Simulation summary

Within DFT (PBEsol), RhAl4 [I4/m] is found to have a theoretical electronic band gap of 0.00 eV.
Within hybrid DFT (HSE06), BaSr3In4P4 [I4mm] is found to have a volume of 30.2 Å³/atom.
Within PET-MAD-S 1.6 (machine-learned potential), Sr2Mg4CuAu [Amm2] (SL with (m, n) = (1, 1)) is found to have a shear modulus (VRH average) of 19.09 GPa, an aggregate Young's modulus Y (VRH) of 48.60 GPa, an ω_max(Γ) of the simulation cell of 243.0 1/cm, an isotropic Poisson ratio (VRH) of 0.273, a longitudinal wave velocity of the polycrystalline aggregate of 3.769 km s⁻¹ and a S-wave velocity of the polycrystalline material of 2.108 km s⁻¹.
Within HSE12s, Pd4Ag2ZnHg [P4/mmm] (1 + 1 superlattice) (remark: doubtful: it relaxed to a cell whose proportions differ from the given one's by over 8%) is found to have an average DOS within approximately ±0.4 eV of the Fermi level of 0.215 states/eV per atom.